Calculated properties

CdZn3TeSe3 in Pm
functional: PET-MAD-S 1.6 (machine-learned potential)
remark: without LO-TO splitting
highest phonon wavenumber at q = 0 (without LO–TO splitting): 215 cm^-1

Cs₂PtC₂ in P3̄m1
functional: DFT (r2SCAN)
enthalpy of formation: -0.23 eV per atom

chalcopyrite CdGeP₂ in I4̄2d, ε_[001] = -1%, uniaxial
functional: DFT (r2SCAN)
elastic strain energy: 0.412 meV per atom
σ (uniaxial, tension positive): -0.580 GPa

3R-NbS₂ in R3m, (0001) in-plane biaxial strain of -1%
functional: GFN1-xTB (tight binding)
remark: doubtful: it relaxed to a cell whose proportions differ from the given one's by over 8%
average volume per atom: 15.7 Å3/atom